formula  system  method  bond length from La to the phenolic O of the ligand [Å]  distance from La to the nearest coordinated water oxygen [Å]  longest La–water bond distance [Å]
[La(C6H5O2)(H2O)8]2+ cation in aqueous media  tricapped trigonal prismatic, singlet, ligand bound by 1 phenolic O, protonated at phenolic O; ligand, in any protonation state: catecholate  B3LYP-D4/C-PCM with no outer waters  2.422  2.649  2.879